Computed values

With DFT-LDA, we obtain for P42/nmc-phase ZrO2 with 6.25% La and 6.25% Y cation substitution, compensated by vacancies on 3.12% of the O sites (stress-free, Zr28La2Y2O62 SQS supercell, one configuration) (remark: not checked against measurements) a smallest pseudocubic lattice constant of 5.087 Å, an intermediate pseudo-cubic cell parameter of 5.088 Å and a pseudocubic long-axis length of 5.118 Å.